Within DFT (PBE), ordered Ti$_{3}$Al$_{0.25}$In$_{0.75}$N in Im-3m is found to have a volume of 14.6 Å³ per atom. Within rev-vdW-DF2, a sheet of TaInPI in P3m1 (1 layer) (remark: doubtful) is found to have a work function of 3.52 eV. Within r2SCAN meta-GGA, Li$_{Mg}$ (site 4 of 5) in Mg$_{5}$ZnO$_{6}$ in Amm2 (3.33% Li doping) is found to have a lattice constant a of 4.196 Å, a lattice constant b of 3.486 Å, a lattice constant c of 18.06 Å, a mean distance from the doped site to its 5 nearest neighbours of 2.098 Å and a change in volume per atom of -0.410 %. Within optB88-vdW, the (110) face of TiPtSi in F-43m (film thickness 8.3 Å) (remark: doubtful: the gap is so narrow that the bands may be crossed or inverted) is found to have a calculated smallest direct gap of 0.122 eV. Within DFT-LDA, the (110) face of rock salt nickel monoxide (film thickness 5.7 Å) (remark: doubtful) is found to have a mean distance to the nearest neighbour of 1.942 Å, a distance between the film's outermost nuclei of 4.251 Å and a shortest distance between two atoms of 1.892 Å. Within HSE06 hybrid DFT, the (001) surface of rock-salt BaO in Fm-3m (8.4 Å film) is found to have a calculated smallest direct gap of 3.039 eV. Measurements on bulk BaO (NaCl type, Fm-3m) find a smallest direct gap of 3.98 eV (single crystal, 2 K, direct gap at X point). Within r2SCAN meta-GGA, the (010) face of ordered NiSi$_{0.5}$Ge$_{0.5}$ in Pmc2$_{1}$ (film thickness 17.0 Å) (remark: doubtful: it includes the strain energy of another functional's geometry) is found to have a surface energy of 2.19 J/m². Within r2SCAN meta-GGA, neutral H$_{i}$ in α-calcium difluoride (calculated in a cell of 24 atoms) is found to have a largest shift of a host atom of 0.024 Å. AgTeSe$_{2}$ in I4/mmm was studied in MACE-MPA-0 (machine-learned potential), where its volume equals 24.0 Å³ per atom. Within PET-OMat-S (machine-learned potential), the (11-20) face of AuAg in R-3m (film thickness 7.3 Å) is found to have a surface energy of 0.86 J/m². Within DFT (PBEsol), the (001) face of Ta$_{2}$NbSi$_{6}$ in C222 (film thickness 19.8 Å) (remark: doubtful: it includes the strain energy of another functional's geometry) is found to have a surface energy of 2.75 J/m². Ti substituting for Y in YSc2N3 in Pmmm (1 in 4) was studied in DFT (PBE) (remark: doubtful: it includes the strain energy of another functional's geometry), where its substitution energy equals -0.49 eV.